{"compound": "second transition state in the aqueous cleavage of the Si-O bond of Si(NH2)(OH)2-OSiH3 (a cluster model of silicon oxynitride) by OH⁻ with N(CH3)4⁺", "system": "3 further explicit waters, etchant at 1 mol/L, its parts already together, associative path; at this point: H transfer", "method": "B3LYP-D4/C-PCM", "Si(central)–O(leaving) bond length [Å]": 1.791, "abs(ν_imag) [1/cm]": 608}
{"compound": "intermediate of the gas-phase ligand exchange Rh(C2H4)2(acac) + SiH3N(CH3)2 → Rh(N(CH3)2)(C2H4)2 + SiH3OC(CH3)(CHC(CH3)(O))", "system": "singlet, with both the old and the new bonds; acac: acetylacetonate", "method": "ωB97X-D3(BJ)", "silicon–oxygen distance for the bond that the reaction forms [Å]": 1.91, "Mayer bond order of the Si–O bond formed in the reaction": 0.78}
{"compound": "the first transition state in the aqueous cleavage of the Si-O bond of Si(CH3)2-O in the ring Si(CH3)2O(SiH2O) (a cluster model of a low-k organosilicate) by water (helped by H3PO4)", "system": "3 further explicit waters, etchant at 1 mol/L, associative path; at this point: Si-O forms", "method": "B3LYP-D4/C-PCM", "Si(central)–O(leaving) bond length [Å]": 1.734, "abs(ν_imag) [1/cm]": 51, "r(Si–O, forming) [Å]": 3.129, "∠(incoming group···central atom–leaving group) [deg]": 75}
{"compound": "intermediate in the aqueous cleavage of the Si-O bond of Si(OSiH3)(CH3)2-OSiH3 (a cluster model of a low-k organosilicate) by HF with HCl", "system": "3 further explicit waters, etchant at 1 mol/L, its parts already together, associative path; at this point: adduct", "method": "B3LYP-D4/C-PCM", "Si(central)–O(leaving) bond length [Å]": 2.090, "Si-F bond length (entering group) [Å]": 1.776, "new bond–leaving group bond angle [deg]": 174}
{"compound": "TS1 structure on the aqueous-phase pathway for Si–O scission of Si(OSiH3)2(OH)-OH (a molecular model of SiO2) by the H2PO4⁻ anion", "system": "3 further explicit waters, etchant at 1 mol/L, associative path; at this point: Si-O forms", "method": "B3LYP-D4/C-PCM", "Si(central)–O(leaving) bond length [Å]": 1.643, "abs(ν_imag) [1/cm]": 82, "r(Si–O, forming) [Å]": 2.158, "∠(incoming group···central atom–leaving group) [deg]": 87}
{"compound": "transition state 3 of the Si(OSiH3)(OH)2-OH + H2PO4⁻ reaction in water (Si–O scission pathway, cluster model of SiO2)", "system": "3 further explicit waters, etchant at 1 mol/L, associative path; at this point: Si-O breaks", "method": "B3LYP-D4/C-PCM", "Si(central)–O(leaving) bond length [Å]": 2.254, "abs(ν_imag) [1/cm]": 114}
{"compound": "the first transition state in the aqueous cleavage of the Si-O bond of Si(OH)2F-OH by OH⁻", "system": "3 further explicit waters, etchant at 1 mol/L, associative path; at this point: Si-O forms", "method": "B3LYP-D4/C-PCM", "Si(central)–O(leaving) bond length [Å]": 1.620, "abs(ν_imag) [1/cm]": 148, "r(Si–O, forming) [Å]": 2.596, "∠(incoming group···central atom–leaving group) [deg]": 87}
{"compound": "fifth intermediate in the aqueous cleavage of the Si-O bond of Si(NH2)2(OH)-OSiH3 (a cluster model of silicon oxynitride) by HF with HCl", "system": "3 further explicit waters, etchant at 1 mol/L, its parts already together, associative path; at this point: adduct", "method": "B3LYP-D4/C-PCM", "Si(central)–O(leaving) bond length [Å]": 1.751, "Si-F bond length (entering group) [Å]": 1.720, "new bond–leaving group bond angle [deg]": 90}